Simulation summary

formula; symmetry; functional; remark; longitudinal sound speed in the polycrystalline material [km/s]; vt (polycrystal) [km/s]; Debye temperature ΘD from the average sound velocity [K]; observed
Ga3AlIn2As4P2; Cm, monoclinic; PBEsol; -; 4.915; 2.767; 319.5; -
ZnTi6Si; Pm-3, cubic; PET-OMAD-S (machine-learned potential); -; 6.196; 3.405; 456.3; -
BeHgS2; I-42d; PBEsol; -; 4.503; 2.371; 297.1; -
cubic antiperovskite SnBa3O; -; PBEsol; -; 3.666; 2.178; 227.8; -
ordered Ga0.75Al0.25Sb0.5As0.5; Pm, monoclinic; PBEsol; -; 4.542; 2.591; 291.1; -
ordered Ba2SiSe3.5S0.5; Pm, monoclinic; PBEsol; -; 3.221; 1.773; 192.0; -
TaW2CN2; Amm2; PBEsol; -; 6.670; 3.868; 586.5; -
Hf2TaMo3; Cmm2; PBEsol; -; 4.488; 2.180; 281.6; -
KNa2As; Fm-3m; SevenNet-l3i5+D3(BJ) (machine-learned potential); -; 3.944; 2.163; 249.0; -
BiTaNa2O6; Fm-3m, cubic; MACE-MPA-0 (machine-learned potential); -; 6.215; 3.577; 493.3; -
AlBP2; Cm, monoclinic; PET-OMAD-S (machine-learned potential); -; 8.725; 5.097; 672.7; -
Rh7Co; Fm-3m; MACE-MPA-0 (machine-learned potential); not the ground state; 6.377; 3.556; 489.8; -
cubic boron nitride; -; r2SCAN; -; 16.29; 10.73; 1935; longitudinal speed of sound 16420 m/s (zincblende, orientational average, from measured elastic moduli), transverse speed of sound 10780 m/s (zinc blende, average calculated from measured elastic moduli), Debye temperature 1700 K (zincblende)
YLaCd4; F-43m, cubic; PET-OMAD-S (machine-learned potential); -; 3.501; 1.843; 213.0; -
ZnScGaSeS2Te; P1; PBEsol; -; 3.261; 1.676; 190.8; -
ordered Mg0.5Zn0.5RbF3; Fm-3m, cubic; PET-MAD-S 1.6 (machine-learned potential); -; 5.443; 3.120; 432.6; -